(2×1)-reconstructed Si0.5Ge0.5(100) surface with each dimer atom terminated by one fluorine atom, etch step (*Ge)(*GeF)(*Si)SiF + F2(g) → (*Ge)(*GeF)SiF2 + *SiF (F2 breaking the Si-Si back bond), reacting Si initially bonded to F (1.59 Å), Si (2.35 Å), Ge (2.39 Å) and Ge (2.47 Å), breaking the 2.35 Å bond, cell area 1.22 nm²
functional: r2SCAN+rVV10
remark: not checked against measurements; one random arrangement of the alloy
energy change on forming the product from the separated reactants: -7.37 eV

the reaction SiClCH2CHCH2* → CH2CHCH2* + SiCl* on Ni/Si-terminated NiSi(111)
functional: r2SCAN+rVV10//rev-vdW-DF2
remark: not checked against measurements; the surface itself rearranges
reaction energy with each species adsorbed separately: -0.89 eV

elementary step Al(CH3)2* + * → Al(CH3)* + CH3* on Ru(10-11)
functional: optB88-vdW//rev-vdW-DF2
remark: this method puts whole depositions too far uphill
reaction energy with each species adsorbed separately: -0.79 eV

reaction MoH* + H* → Mo* + H2* on Si-terminated hexagonal MoSi2(10-11)
functional: optB88-vdW//rev-vdW-DF2
remark: this method puts whole depositions too far uphill
reaction energy with each species adsorbed separately: 0.54 eV